Simulation summary

With PBE barriers and bonds in kinetic Monte Carlo, we obtain for Au on Pd(100) at +2% strain, at 300 K and 0.01 ML/s a log10 of the island density in cm⁻² of 12.85 and an exposed seed fraction at a nominal coverage of 1 ML of 2.98 %.

With HSE (33% exact exchange) defect energies in mass action, we obtain for ZnTe, doped with 10^17.8 cm⁻³ As, grown at 1000 °C with anion share 0.2 (remark: in holes, at the solubility limit) a log10 doping limit (cm⁻³) of 19.75.